First-principles data

Crystal, Symmetry, System, Method, Rate at which polar phonons scatter electrons in the pure crystal at 900 K [per ps], Seebeck coefficient with 10¹⁹ electrons per cm³ at 900 K by AMSET [μV/K]
ordered ZnTe₀.₈S₀.₂, "I4̄, No. 82", "temperature: 900, bands: hse06, carriers: electrons, doping: 19", "AMSET without the carriers' screening of phonons (r2SCAN's bands fitted to HSE06's, with spin-orbit coupling)", 84.8, -193
SnMgCu₂Te₄, "I4̄2m, No. 121", "temperature: 900, bands: hse06, carriers: electrons, doping: 19", "AMSET without the carriers' screening of phonons (r2SCAN's bands fitted to HSE06's, with spin-orbit coupling)", 47.3, -357